OH-terminated amorphous HfO2 (6.7 OH nm⁻²), reaction [C6H6N]* + Hf(NO3)4 → NO3* + [C6H6N]Hf(NO3)3 at a full inhibitor layer of aniline (bound by aniline + OH* → C6H6N* + H2O; 4.2 per nm²), less one molecule per cell,, 1.19 nm² cell / rev-vdW-DF2//r2SCAN+rVV10 (remark: not checked against measurements; in the adsorbed product the ligand only bridges to the surface; one patch of a glass that a learned potential made) / reaction energy to the adsorbed products, relative to the separated reactants: -0.30 eV
bare Ru(0001), reaction C4H10N* + H2 → BuNH2 + H* at a full inhibitor layer of butylamine (bound by BuNH2 → C4H10N* + ½ H2; 2.5 per nm²), 1.57 nm² cell, gas at 10 Pa / transition-state theory on rev-vdW-DF2//r2SCAN+rVV10 (remark: r2SCAN+rVV10 missed its lab check on layers' densities and losses; a lower path may exist; the loss may only thin the layer) / log10 of the site-normalized net reaction rate in s⁻¹ at 150 °C, with competing channels neglected: 0.0 / log10 of the site-normalized net reaction rate in s⁻¹ at 250 °C, with competing channels neglected: 0.7 / log10 of the site-normalized net reaction rate in s⁻¹ at 350 °C, with competing channels neglected: 1.2 / log10 of the site-normalized net reaction rate in s⁻¹ at 450 °C, with competing channels neglected: 1.6
OH-terminated amorphous SiO2 (4.1 OH nm⁻²), reaction O-H* + Hf(NMe2)4 → O-Hf(NMe2)3* + HNMe2 (Hf(NMe2)4 = tetrakis(dimethylamido)hafnium) at a full inhibitor layer of (dimethylamino)dimethyl(octyl)silane (bound by SiMe2(nOct)(NMe2) + H* → SiC10H23* + C2H7N; 2.8 per nm²), less one molecule per cell,, 1.45 nm² cell / r2SCAN+rVV10 (remark: one patch of a glass that a learned potential made; the reference layer relaxed to a lower form; the slab has a lower form) / reacting H···N separation at the transition state: 1.46 Å / reacting Hf···O separation at the transition state: 2.85 Å / reacting O···H separation at the transition state: 1.10 Å / reacting Hf···N separation at the transition state: 2.14 Å
bare TiN(100), reaction [C5HF6O2]* + MoO2Cl2 → Cl* + [C5HF6O2]MoO2Cl* at a full inhibitor layer of hexafluoroacetylacetone (enol) (bound by Hhfac → C5HO2F6* + ½ H2; 2.8 per nm²), less one molecule per cell,, 1.78 nm² cell, gas at 10 Pa / transition-state theory on r2SCAN+rVV10 (remark: not checked against measurements; from a constrained structure, not a true saddle; its electronic state is in doubt; no saddle was found; with estimated vibrations) / decadic logarithm of the reaction probability per incident molecule at 400 °C: 0.0
bare W(110) surface, reaction Mo(cht)(CO)3 → Mo(cht)(CO)2* + CO* (Mo(cht)(CO)3 = tricarbonyl(cycloheptatriene)molybdenum) at a full inhibitor layer of butanethiol (bound by BuSH → C4H9S* + ½ H2; 6.1 per nm²), 1.48 nm² cell, gas at 10 Pa / transition-state theory on r2SCAN+rVV10 (remark: not checked against measurements; from a constrained structure, not a true saddle; its electronic state is in doubt; the inhibitors move aside, over an unknown barrier; with estimated vibrations) / log10 of the pre-exponential factor for the reaction from the adsorbed state in s⁻¹ at 250 °C: 9.7 / log k (base 10, k in s⁻¹) for the surface reaction from the adsorbed state at 250 °C: -65.3
bare Cu(111) surface, reaction Ru(tmm)(CO)3 → Ru(tmm)(CO)2* + CO* (Ru(tmm)(CO)3 = tricarbonyl(trimethylenemethane)ruthenium), 0.88 nm² cell / rev-vdW-DF2//r2SCAN+rVV10 (remark: r2SCAN+rVV10 missed its lab check on barriers; a lower, reacted state exists; an approximate top, which may be no true saddle) / energy barrier with respect to the adsorbed state: 0.14 eV